Calculated properties

## amorphous-phase Al2O3, reaction Al-O + HBr → Al-Br + H-O of one molecule with one Al-O bond, at one 1.72 Å bond picked for a low product, with the attacked Al bonded to 4 O, and the leaving O to 3 Al at angles of 127° and 148° to the bond, before the molecule comes
r²SCAN+rVV10 results
remark: a learned potential made the glass
Bader charge on the attacked Al atom: 2.48 e
QTAIM charge of the leaving O atom: -1.66 e

## amorphous AlN, reaction Al-N + HF → Al-F + H-N of one molecule with one Al-N bond, at one 1.99 Å bond picked as typical, with the attacked Al bonded to 4 N, and the leaving N to 4 Al at angles of 102°, 103° and 126° to the bond, before the molecule comes
r²SCAN+rVV10 results
remark: a learned potential made the glass
Bader charge on the attacked Al atom: 2.41 e
QTAIM charge of the leaving N atom: -2.39 e

## amorphous-phase HfAl2O5, reaction Al-O + HF → Al-F + H-O of one molecule with one Al-O bond, at one 1.85 Å bond picked for a low transition state, with the attacked Al bonded to 5 O, and the leaving O to 3 Al at angles of 95° and 125° to the bond, in the product
r²SCAN+rVV10 results
remark: a learned potential made the glass; other bonds change too; the molecule falls apart with no barrier; the attacked bond doesn't fully break
Bader charge on the attacked Al atom: 2.52 e
QTAIM charge of the leaving O atom: -1.51 e
Bader charge on the F atom of the molecule: -0.90 e
Bader charge on the transferred H atom: 0.66 e

## amorphous-phase MgAl2O4, reaction Al-O + H2O → Al-OH + H-O of one molecule with one Al-O bond, at one 1.78 Å bond picked as typical, with the attacked Al bonded to 4 O, and the leaving O to 3 Al at angles of 112° and 117° to the bond, in the product
r²SCAN+rVV10 results
remark: a learned potential made the glass; other bonds change too; the attacked bond doesn't fully break
Bader charge on the attacked Al atom: 2.50 e
QTAIM charge of the leaving O atom: -1.52 e
Bader charge on the O atom of the molecule: -1.53 e
Bader charge on the transferred H atom: 0.64 e

## amorphous-phase Zr2Al2O7, reaction Al-O + NH3 → Al-NH2 + H-O of one molecule with one Al-O bond, at one 1.96 Å bond picked as typical, with the attacked Al bonded to 5 O, and the leaving O to 1 Al and 2 Zr at angles of 102° and 139° to the bond, in the product
r²SCAN+rVV10 results
remark: a learned potential made the glass; other bonds change too; the attacked bond doesn't fully break
Bader charge on the attacked Al atom: 2.50 e
QTAIM charge of the leaving O atom: -1.40 e
Bader charge on the N atom of the molecule: -1.64 e
Bader charge on the transferred H atom: 0.65 e

## amorphous-phase Al2SiO5, reaction Al-O + HF → Al-F + H-O of one molecule with one Al-O bond, at one 1.8 Å bond picked as typical, with the attacked Al bonded to 4 O, and the leaving O to 1 Si and 2 Al at angles of 92° and 138° to the bond, with the molecule beside it, before it reacts
r²SCAN+rVV10 results
remark: a learned potential made the glass; other bonds change too
Bader charge on the attacked Al atom: 2.50 e
QTAIM charge of the leaving O atom: -1.66 e
Bader charge on the F atom of the molecule: -0.83 e
Bader charge on the transferred H atom: 0.72 e

## amorphous-phase Al3O3N, reaction Al-O + H2O → Al-OH + H-O of one molecule with one Al-O bond, at one 1.85 Å bond picked for a low transition state, with the attacked Al bonded to 4 O and 1 N, and the leaving O to 3 Al at angles of 132° and 139° to the bond, before the molecule comes
r²SCAN+rVV10 results
remark: a learned potential made the glass
Bader charge on the attacked Al atom: 2.48 e
QTAIM charge of the leaving O atom: -1.66 e